Computed values

Compound & Space group & Case & Method & Remark & Result \\
\hline
α-aluminum(III) oxide & - & Tc_{Al} defect, charge +3, spin 1/2, about C1 symmetry, nucleus: O with 3 Al at 1.92 to 2.10 Å and 1 Tc at 1.97 Å, 1.97 Å from the atom with the most spin & r2SCAN on HSE06 geometries & - & e²qQ/h for ¹⁷O 3.30 MHz; atomic spin population (Voronoi partitioning) 0.051 electrons \\
carbon & Fd-3m & Ag_{C} defect, charge -2, spin 1/2, about Cs symmetry, nucleus: C with 4 C at 1.52 to 1.55 Å, 5.34 Å from the atom with the most spin, mean of 2 alike & r2SCAN on HSE06 geometries & - & atomic spin population (Voronoi partitioning) 0.015 electrons \\
m-hafnium(IV) oxide & - & (C_{O} + Ba_{Hf}) complex, charge +2, on the O site with 3 Hf at 2.04 to 2.14 Å, atom: C with 2 O at 1.30 to 1.33 Å and 2 Hf at 2.39 to 2.65 Å, part of the defect & HSE06 ΔSCF on r2SCAN geometries & such values missed their lab check & C 1s core-level binding energy shift relative to interstitial C in charge state +4 -2.94 eV \\
Rh & Fm-3m & cleavage through a sheet of interstitial O in the (111) plane, 4.0 O per nm² or 1 per 4 primitive cells of the plane, neutral cell, cut between atomic planes 2.19 Å apart & r2SCAN+rVV10 on r2SCAN geometries & not checked against measurements; r2SCAN probably overstates the clean faces' magnetism & change in unrelaxed cleavage energy per O atom with respect to the pristine crystal -2.45 eV; critical stress σc for rigid cleavage, estimated at the r²SCAN peak-stress opening 29.1 GPa; peak traction change Δσ_max/σ_max,0 relative to the pure crystal (estimated at the r²SCAN peak opening) -21.5 % \\
a-In–Ga–Zn–O with cation ratio In:Ga:Zn = 5:1:3 & - & O atom (neighbours Ga at 1.84 Å (which has 4 O), Zn at 1.94 Å (4 O), Zn at 2.20 Å (5 O), Zn at 2.40 Å (5 O); 3.26 Å from the defect) at an O vacancy (charge +2; the missing O was bonded to 2 In and 2 Zn; nearest metals Zn at 2.4 Å, In at 2.6 Å, Zn at 2.6 Å, In at 2.7 Å and In at 3.3 Å) & r2SCAN with a full core hole & such values missed their lab check; a learned potential made the glass; includes a lasting rearrangement of the glass & chemical shift of the O K absorption edge onset vs. the same atom with the defect absent -0.17 eV; centre-of-gravity shift of the O K-edge absorption spectrum with respect to the same atom in the defect-free cell 0.02 eV \\
Sr5Ti4O13 in the Ruddlesden-Popper structure with lanthanum on strontium sites and aluminum on titanium sites (1 La and 1 Al in 2 formula units) & - & lowest arrangement found, stress-free, space group C2 & r2SCAN+rVV10 & not checked against measurements & O contribution to the valence band maximum 0.97; Ti character of the CBM 0.95 \\
c-boron nitride & - & Ni_{B} defect, charge -1, spin 1, about Cs symmetry, nucleus: B with 4 N at 1.51 to 1.59 Å, 2.59 Å from the atom with the most spin, mean of 2 alike & r2SCAN on HSE06 geometries & - & ¹¹B quadrupolar coupling constant CQ -0.58 MHz; atomic spin population (Voronoi partitioning) 0.003 electrons \\
(110) surface of germanium with one F atop every top-layer Ge atom & - & etch step (*Ge)(*GeF)2GeF + H(g) → (*GeF)2GeHF + *Ge• (H• breaking the Ge-Ge back bond), 1.36 nm² cell & r2SCAN+rVV10 & - & zero-point vibrational energy correction to the reaction energy, separated reactants to product 0.19 eV \\
atomic Cl adsorbed on 4H-SiC(0001), with one H on each top Si atom & - & coverage 1.02 per nm², reacted: HCl (with H from the surface, unbound) & ωB97M-V//r2SCAN+rVV10 & not checked against measurements & reactive adsorption energy (against half a free Cl2 molecule) 0.71 eV \\
bare MgO(100) surface & - & ordered monolayer of the phosphonic acid C8H19O3P (R-PO(OH)2 → RPO3H* + H*, R = octyl, H* on a surface anion), 3.79 molecules per nm², 1 per cell & BEEF-vdW on rev-vdW-DF2 geometries & this kind of calculation missed its lab check; such changes were mostly too negative & ΔΦ (vacuum level shift, no band bending) 1.09 eV \\
gas-phase dissociative ionization e⁻ + MnCp(CO)(PF3) → Mn(CO)(PF3) + Cp⁺ + 2 e⁻ & - & - & r2SCAN-D4//ωB97X-D3(BJ) & not checked against measurements; a ground state's spin is unsure & thermodynamic energy threshold E_thr at 0 K 11.97 eV \\
the reaction SiH4* → SiH3* + H* on Si-terminated PtSi(011) (axes b < a < c) precovered with 3.8 CH3 per nm² & - & 1.58 nm² cell & rev-vdW-DF2 & this method missed its lab check on clean surfaces' barriers; it binds differently on the clean surface & transition-state destabilization relative to the clean surface, both energies referenced to the gas (positive = less stable) 0.14 eV \\
aluminium nitride & - & (N_{i} + Sc_{Al}) complex, charge 0, spin 1/2, about Cs symmetry & hybrid DFT (HSE06) & - & summed spin population Σρ(Al) 0.08 electrons; summed spin population Σρ(N) 0.93 electrons; summed spin population Σρ(Sc) -0.01 electrons \\
octafluorocyclobutane adsorbed on α-cristobalite SiO2(101) with 4.9 F per nm² & - & coverage 0.61 per nm², intact & rev-vdW-DF2//r2SCAN+rVV10 & not checked against measurements & binding energy to the surface (negative if bound) -0.28 eV \\
amorphous In-Ga-Zn oxide (In:Ga:Zn = 2:3:1) & - & In atom (bonded to 5 O; to 6 O without the defect; 2.15 Å from the defect) at an O vacancy (charge +2; the missing O was bonded to 4 In; nearest metals In at 2.2 Å, In at 2.4 Å, In at 2.6 Å, Ga at 2.7 Å and In at 2.8 Å) & DFT (r2SCAN) & such values missed their lab check, which had only other elements; a learned potential made the glass & ¹¹⁵In NMR quadrupolar coupling parameter C_Q -319 MHz; quadrupolar asymmetry 0.35 \\
HfC & Fm-3m & dissolved Ru, rich limits set by the pure elements or spontaneous vacancies, ignoring other compounds & PBEsol on r2SCAN geometries & the same calculation in r2SCAN missed its lab check; this route is in doubt & equilibrium Ea for Hf-vacancy-assisted diffusion from the ground-state site, Hf-rich 11.40 eV; C-rich equilibrium activation enthalpy of diffusion via V_Hf, with its most stable site as the zero of energy 10.18 eV \\
cadmium-doped germanium (Fd-3m) with a substitutional dopant concentration of 6.8×10²⁰ cm⁻³ (1.56 at.%) & - & periodic array of neutral dopants, at the undoped r2SCAN lattice, no spin-orbit coupling, conduction band edge taken at L & HSE06 on r2SCAN geometries & this method missed its lab check; the band edge that is followed isn't the host's outermost in this method & calculated doping-induced band gap change between the host-like band edges -0.256 eV \\
monoclinic (P21/c) Hf0.5Zr0.5O2 with Sc on 3.12% of cation sites and H on 1.56% of anion sites & - & stress-free, one quasi-random Zr16Hf15ScO63H cell & r2SCAN+rVV10 & - & mean atomic charge of Sc from Bader analysis 2.11 e; mean atomic charge of Hf from Bader analysis 2.72 e; mean atomic charge of Zr from Bader analysis 2.68 e; mean atomic charge of O from Bader analysis -1.35 e; mean atomic charge of H from Bader analysis -0.63 e \\
wurtzite InN & P63mc & interstitial Au & r2SCAN with HSE06 band edges & a lower state may be missing; a further charge may be stable; this method missed its lab check & most positive stable charge state 1 e; lowest stable charge state 0.00 e \\
non-crystalline HfO2 confined between the (001) faces of two Ti3AlC electrodes & - & Al atom (bonded to 1 Cl at 2.24 Å and 8 Ti at 2.66 to 3.20 Å; bonded to the added Cl; 0.3 Å into the electrode from the electrode's outer plane) at Cl on O's site (1.9 Å into the amorphous HfO2 from the electrode's outer plane) in a stack & r2SCAN ΔSCF & atoms' shifts narrowly missed their lab check; one small model of the interface; the stack's own moments are left out; the frozen core made Al's shifts 12% off in test molecules & Al 2p XPS chemical shift from the mean line of the electrode interior in the defect-free stack 0.43 eV \\
the aqueous oxidation of the Si-H bond of Si(SiH3)2(OH)-H (a cluster model of silicon) by H2O2 & - & 3 further explicit waters, etchant at 1 mol/L, multistep oxidation & DLPNO-CCSD(T)/CBS//B3LYP-D4 plus ωB97M-V/SMD solvation & this method missed its lab check & free energy of the adduct intermediate relative to the isolated reactants at 25 °C 86.6 kJ/mol; Gibbs free energy of TS2 (H–O formation, Si–H and O–O cleavage, H transfer) relative to the separated reactants at 25 °C 124.8 kJ/mol \\
cubic diindium trioxide & - & (F_{O} + C_{O}) complex, charge -1, C1 symmetry, local vibrational mode: the 3rd highest of 3, in a phonon gap & PBEsol at r2SCAN's lattice & its lab check passed, but had no case like this & harmonic vibrational wavenumber 270 cm⁻¹ \\
an O vacancy holding two H in amorphous InGaZnO4 (cooled at 3 K/ps) & - & mean over sites & HSE06 (relaxed in HSE06) + transition-state theory with r2SCAN prefactors & a learned potential made the glass; not checked against measurements; only 4 of 8 sites gave a value; in r2SCAN it would probably ionise first at some sites & log10 of the per-second rate, lowest barrier, for 2 M–H → M–H + hydroxyl at charge 0 and 100 °C -3.4; log10 of the per-second rate, lowest barrier, for 2 M–H → M–H + hydroxyl at charge 0 and 250 °C 1.3; log10 of the per-second rate, lowest barrier, for 2 M–H → M–H + hydroxyl at charge 0 and 400 °C 4.0 \\
substrate-free cubic CeO2 film (Fm-3m fluorite phase, (100) orientation, 6 cation layers) & - & with 1 × (3 O replaced by 2 N) on each face per 29 Å² cell & r2SCAN+rVV10 & not checked against measurements & surface stress σs parallel to the 5.43 Å side of the cell (+ tensile, − compressive) -3.12 N/m; surface stress σs perpendicular to the 5.43 Å cell vector (negative if compressive) -2.55 N/m; absolute in-plane shear surface stress parallel to the 5.43 Å cell edge 0.00 N/m \\